Calculated properties

Q: What does DFT (PBEsol) give for HfTiSi8C10 in Cm (remark: doubtful: it includes the strain energy of another functional's geometry)?
A: The energy of mixing from TiSi4C5 and HfSi4C5 in the Imm2 structure is 0.459 meV/atom.